Simulation summary

## TiMoNi4 (space group #216), neutral Ti vacancy defect, 24-atom cell, μi = μi(pure element)
SevenNet-l3i5 (machine-learned potential) results
formation energy: 3.4 eV

## HfZrTiN3 (space group #44), neutral Zr-on-Hf antisite defect, 30-atom cell, μi = μi(pure element)
PET-MAD-S 1.6 (machine-learned potential) results
formation energy: 0.0 eV